Calculated properties

At the PBE+D3(BJ) level, AlGa2InSe4 (space group P3m1) (+1% biaxial strain in the (0001) plane) shows a volume of 26 Å³/atom.
At the PBE+D3(BJ) level, Bi6PbTe10 (space group R-3m) (-0.75% biaxial strain in the (0001) plane) shows a strain normal to the (0001) plane of 0.835 %.